Computed values

Calculations on a C atom (bonded to 3 H and Si; one of 3 alike) of intact adsorbed SiMe3Cl on hydroxylated m-HfO₂(1̄11) slab with 2.3 singly coordinated and 2.3 bridge-bonded OH groups per nm² of surface (coverage 0.76 per nm²) with HSE06 ΔSCF on r2SCAN+rVV10 geometries (remark: not checked against measurements; at best metastable, as a reacted form is lower) yield a ΔEB(C 1s) relative to C bound to one Si and 3 H in gaseous (CH3)3SiCl of -0.60 eV.
With PW6B95-D3(BJ)//ωB97X-D3(BJ), we obtain for the exchange reaction ReCl₅(g) + Si₂H₆(g) → ReHCl₄(g) + SiH₃SiH₂Cl(g) (remark: not checked against measurements; strong spin-orbit coupling is left out) a transition-state enthalpy relative to the separated reactants at 298 K for the triplet pathway of 36.9 kJ/mol.
With B2GP-PLYP-D3(BJ)//ωB97X-D3(BJ), we obtain for gaseous SiI3 (name: triiodosilyl radical) an adiabatic ionisation potential (AIP) of 7.17 eV.
With transition-state theory on r2SCAN+rVV10, we obtain for RuO4 adsorbed on a full inhibitor layer of ethanol (bound by EtOH → C2H5O* + ½ H2; 5.7 per nm²) on bare Ru(0001) slab (1.57 nm² cell) (remark: not checked against measurements; the adsorbed precursor is ionized, so this holds only at about one per cell; with estimated vibrations) a log10 of the frequency factor for molecular desorption in s⁻¹ at 250 °C of 15.4.
With ωB97M-V//ωB97X-D3(BJ), we obtain for gaseous YBr (name: yttrium monobromide) an E(cation, optimized) − E(cation, neutral geometry) of -0.03 eV and a change in anion energy upon geometry optimization from the neutral structure of -0.14 eV.
With PBEsol on HSE06 geometries, we obtain for the Ga_Si–C_O center in alpha-quartz O₂Si (space group P3₂21, trigonal) (charge -1, spin 1, about C1 symmetry, nucleus: Si with 3 O at 1.62 to 1.63 Å and 1 C at 1.77 Å, 1.77 Å from the atom with the most spin) a local spin population from Voronoi analysis of 0.076 electrons.
Calculations on Nb at the Σ3 (111)[11̄0] symmetric tilt grain boundary of bcc Mo (one solute atom per 0.69 nm²) with RPBE (remark: only its sign in r2SCAN was checked against measurements) yield a Rice-Wang change in work of separation per solute atom, solute at its most stable site on either fracture surface (negative if embrittling) of -0.02 eV.
Calculations on a Zn atom (bonded to 3 O; to 4 O without the defect; 2.53 Å from the defect) at an O vacancy holding two H (charge +2; as one H on metal and a hydroxyl; the missing O was bonded to 3 Zn; nearest metals Zn at 1.8 Å, Zn at 2.2 Å, Zn at 2.5 Å, Zn at 3.2 Å and In at 3.7 Å) in amorphous InGaZnO4 (cooled at 270 K/ps) with HSE06 on r2SCAN geometries (remark: such values missed their lab check; a learned potential made the glass) yield a C_Q(⁶⁷Zn) of 45.9 MHz.